{"compound": "N-decorated O vacancy near the interface of amorphous SiO2 on amorphous InGaZnO4", "system": "0.3 Å into the amorphous SiO2 from interface 1", "method": "TASK", "remark": "one site in one model; a metastable level in HSE06; the defect moves or rebonds away from this site; a nearby site is lower; a lower state of another sort isn't counted; includes a wider rearrangement of the stack; an unsure charge correction; its depth differs with its charge; the same calculation in HSE06 missed its lab check", "(+4/+3) charge transition level above the VBM of amorphous InGaZnO4 [eV]": 0.44}